Simulation summary

- tetragonal V-Cr compound VCr8 in I4/mmm, No. 139, (100)-oriented surface, 4.2 Å slab: r²SCAN+rVV10 (remark: doubtful: the cells may be in different spin or electronic states, so their differences needn't come from the stated change) work function φ 3.83 eV
- Pd-Al compound PdAl2, (110)-oriented film, ~15 Å thick, outermost Al replaced by Si: DFT (r2SCAN) work function φ 4.89 eV
- Pd3Ni in P63/mmc, (0001) surface, 6.6 Å film: DFT (r2SCAN) work function φ 5.06 eV
- RhAs (rhodium arsenide), (100)-oriented film, ~11 Å thick: DFT-LDA work function φ 5.16 eV
- Ru-Ir-Co compound RuIr2Co2, (0001)-oriented film, ≈10-Å-thick layer with the outermost Ir substituted by Ag, indices in the ordered crystal's lattice basis: DFT (PBEsol) work function φ 4.70 eV
- UCuGa in P63/mmc, (10-10) surface, 4.0 Å film: DFT (r2SCAN) work function φ 4.59 eV
- hexagonal Y-Pt-In compound Y3PtIn5 in P-62m, No. 189, (10-10)-oriented surface, 19.2 Å slab: hybrid DFT (HSE06) work function φ 3.73 eV
- PdGa3 in Cmcm, (100) surface, 8.5 Å film: DFT (r2SCAN) work function φ 4.12 eV
- orthorhombic TaNbWSi6 (tantalum niobium tungsten silicide) in Fmm2, No. 42, (010)-oriented surface, 8.0 Å slab: r²SCAN+D3(BJ)-ATM work function φ 4.32 eV
- La5InSe4 in I4/m, (110) surface, 13.7 Å film: AM05 work function φ 2.12 eV
- ScNi2Zn in P4/mmm, (110) surface, 4.4 Å film: DFT (PBEsol) work function φ 4.03 eV
- monoclinic Ca2W2N5 (calcium tungsten nitride) in C2/m, No. 12, (001)-oriented surface, 11.4 Å slab: DFT (r2SCAN) work function φ 2.70 eV
- tetragonal Ru-Rh compound RuRh3 in I4/mmm, No. 139, (100)-oriented surface, 7.5 Å slab: DFT (r2SCAN) work function φ 5.12 eV
- rhombohedral Pt3B2 (platinum boride) in R-3c, No. 167, (10-10)-oriented surface, 5.1 Å slab: MGGAC work function φ 4.85 eV
- orthorhombic Ca-Ni compound Ca2Ni in Pnma, No. 62, (010)-oriented surface, 9.9 Å slab: HSE12s work function φ 2.92 eV
- Ti-Pd-Sn compound TiPd2Sn, (110)-oriented film, ~9 Å thick: MVS work function φ 4.43 eV
- WC-type HfS, (11-20)-oriented surface, 8.4 Å slab: DFT-LDA work function φ 3.94 eV
- PtTe5 in Cmmm, (100) surface, 6.2 Å film: r²SCAN+SOC work function φ 4.93 eV
- monoclinic Zr8CN2 in C2/m, No. 12, (010)-oriented surface, 3.8 Å slab: MS-B86bl work function φ 3.17 eV
- tetragonal Ca2ZnN2 (calcium zinc nitride) in I4/mmm, No. 139, (100)-oriented surface, 5.3 Å slab: DFT (r2SCAN) work function φ 3.56 eV
- tetragonal Hf-Pd-Ni compound HfPdNi in I4mm, No. 107, (110)-oriented surface, 6.9 Å slab: mBEEF work function φ 4.32 eV
- BaCaF2 in R-3m, (10-10) surface, 3.8 Å film: HSEsol work function φ 2.42 eV
- tetragonal Hf-Au-Ag compound HfAuAg in P4/mmm, No. 123, (110)-oriented surface, 9.9 Å slab: r²SCAN+SOC work function φ 4.52 eV
- B2 PtAl in Pm-3m, No. 221, (110)-oriented surface, 4.3 Å slab: DFT (PBEsol) work function φ 5.02 eV
- MgSc3In in Cmcm, (010) surface, 10.3 Å film: DFT (PBEsol) work function φ 3.24 eV
- rhombohedral Ti-Nb-Mo-Ru compound TiNbMo4Ru2 in R-3m, No. 166, (10-10)-oriented surface, 6.4 Å slab: hybrid DFT (HSE06) work function φ 3.92 eV
- tetragonal Ni-Cu compound Ni5Cu in P4/mmm, No. 123, (101)-oriented surface, 9.6 Å slab: DFT (PBEsol) work function φ 4.72 eV
- Zr3Ti2N5 in Immm, (010) surface, 4.4 Å film: r²SCAN+D3(BJ)+SOC work function φ 2.67 eV
- monoclinic La-Ag-Ga compound La8AgGa2 in C2/m, No. 12, (100)-oriented surface, 18.1 Å slab: hybrid DFT (HSE06) work function φ 2.88 eV
- trigonal TaNbN (tantalum niobium nitride) in P-3m1, No. 164, (11-20)-oriented surface, 9.3 Å slab: hybrid DFT (HSE06) work function φ 3.56 eV
- rhombohedral Au-Ag-Sn compound Au6AgSn8 in R-3, No. 148, (11-20)-oriented surface, 8.1 Å slab: DFT (r2SCAN) work function φ 4.35 eV
- hexagonal Ti6AuAs2 (titanium gold arsenide) in P-62m, No. 189, (10-10)-oriented surface, 12.1 Å slab: hybrid DFT (HSE06) work function φ 4.13 eV